Calculated properties

1. Zr-Au-Ag compound Zr<sub>2</sub>AuAg (#123), neutral C in an interstitial position (C<sub>i</sub>), supercell of 32 atoms: r²SCAN+SOC electronic DOS in a window of about ±0.4 eV centered on the Fermi energy 0.947 states/eV per atom
2. In<sub>3</sub>GaS<sub>4</sub>Te<sub>2</sub> (#8), As substituting for S (As<sub>S</sub>) (site 4 of 4), 1/12 substitution: r²SCAN+SOC electronic DOS in a window of about ±0.4 eV centered on the Fermi energy 0.149 states/eV per atom
3. Y2Ni3Cu (P63/mmc): DFT-PBEsol elastic modulus C<sub>33</sub> 198.2 GPa, elastic modulus C<sub>44</sub> 39.30 GPa, polycrystalline Poisson's ratio ν (Hill average) 0.326, longitudinal acoustic velocity (polycrystalline average) 4.971 km s⁻¹, transverse elastic wave velocity in the polycrystal 2.525 km s⁻¹, Debye temperature from elastic constants 340.9 K
4. LaYGeSe (#160): DFT-PBEsol formation energy -1.4 eV atom⁻¹
5. RbMgH<sub>2</sub>F (#123), neutral Mg self-interstitial (Mg<sub>i</sub>), 40-site supercell, all Δμ = 0 relative to the elemental phases: AM05 (remark: doubtful: it includes the strain energy of another functional's geometry) formation enthalpy 5.2 eV
6. FeNi<sub>6</sub>Ge (iron nickel germanide) (#123), Mn substituting for Fe (Mn<sub>Fe</sub>), 1/4 substitution: DFT (r2SCAN) substitutional energy -0.4 eV
7. Hf<sub>2</sub>ZrTaSi<sub>2</sub> (hafnium zirconium tantalum silicide) (#42), (1 1 0) slab, slab thickness = 8.9 Å: DFT-PBEsol electron work function 3.7 eV
8. HfTaGe (P4/nmm), (101) surface, 10.2 Å film: hybrid DFT (HSE06) electron work function 3.5 eV
9. Ti-Mn-Rh compound Ti<sub>5</sub>MnRh<sub>4</sub> (#123): PET-OMat-S (machine-learned potential) volume per atom 15 Å3/atom
10. Cd<sub>4</sub>ZnS<sub>4</sub>Se(0 1 0) surface (#44), slab thickness = 8.1 Å: hybrid DFT (HSE06) surface energy 0.4 J/m^2
11. La2Ni3 (Cmce), (110) surface, 8.8 Å film: DFT (r2SCAN) electronic DOS in a window of about ±0.2 eV centered on the Fermi energy 0.938 states/eV per atom
12. PdAg (P-6m2): r²SCAN+SOC electronic DOS in a window of about ±0.4 eV centered on the Fermi energy 0.452 states/eV per atom
13. SrWO<sub>4</sub> (strontium tungsten oxide) (#15), Ca substituting for Sr (Ca<sub>Sr</sub>), 1/4 substitution: hybrid DFT (HSE06) calculated largest eigenvalue gap in the neighborhood of the Fermi level 5.852 eV, calculated HOMO-LUMO energy gap ΔE<sub>HL</sub> 5.852 eV
14. ZrTiV<sub>2</sub>N<sub>4</sub> (zirconium titanium vanadium nitride) (#160): DFT-PBEsol formation energy -1.5 eV atom⁻¹
15. Ta-W-Mo compound TaWMo<sub>4</sub> (#65), (1 0 0) slab, slab thickness = 8.9 Å: DFT (r2SCAN) mean distance to the closest neighbouring atom 2.670 angstrom, vertical distance between the film's topmost and bottommost nuclei 6.745 angstrom, min. internuclear distance 2.643 angstrom
16. CdHg<sub>2</sub>S<sub>2</sub>Se (#5), Sb substituting for Se (Sb<sub>Se</sub>), 1/4 substitution: MGGAC calculated largest eigenvalue gap in the neighborhood of the Fermi level 0.336 eV, calculated HOMO-LUMO energy gap ΔE<sub>HL</sub> 0.260 eV
17. Cd<sub>2</sub>HgTe<sub>3</sub> (cadmium mercury telluride) (#156), neutral Hg vacancy (V<sub>Hg</sub>) (site 1 of 2), supercell of 36 atoms: DFT (r2SCAN) mean outward relaxation of the nearest neighbours around the defect -0.225 angstrom, greatest distance moved by any host atom 0.244 angstrom
18. wurtz-stannite MgCu2SiS4, B dopant on a Cu site, 1 in 8: r²SCAN+rVV10 calculated largest eigenvalue gap in the neighborhood of the Fermi level 1.808 eV, calculated HOMO-LUMO energy gap ΔE<sub>HL</sub> 1.808 eV; vs measured: undoped MgCu2SiS4 (orthorhombic, Pmn21): band gap = 3.2 eV
19. VO2 (Cmcm): PBEsol+SOC electronic DOS in a window of about ±0.4 eV centered on the Fermi energy 0.462 states/eV per atom, maximum local spin moment 1.643 μ_B, largest orbital moment magnitude on any atom 0.048 μ_B
20. Sr<sub>2</sub>SnO<sub>4</sub> (strontium tin oxide) (#138), vanadium substituting for Sn, 1/4 substitution: DFT (r2SCAN) substitutional energy -2.5 eV
21. La-Pt compound LaPt (#225), (1 1 0) slab, slab thickness = 4.2 Å: hybrid DFT (HSE06) electron work function 3.2 eV
22. Cu-Ag-Al compound Cu<sub>4</sub>Ag<sub>2</sub>Al<sub>9</sub> (#5): EAM (force field) transverse elastic wave velocity in the polycrystal 2.670 km s⁻¹, Debye temperature from elastic constants 358.2 K
23. SrBi2O4 (C2/m), Rh substituting for Bi (site 2 of 2), 1 in 8: r²SCAN+D3(BJ)-ATM net magnetic moment of the simulation cell (spin only) 2 μ_B, maximum local spin moment 1.071 μ_B
24. NaRaIrH<sub>6</sub> (sodium radium iridium hydride) (#216), neutral Ra vacancy (V<sub>Ra</sub>), supercell of 36 atoms: DFT-PBEsol net magnetic moment of the simulation cell (spin only) 2 μ_B, maximum local spin moment 0.357 μ_B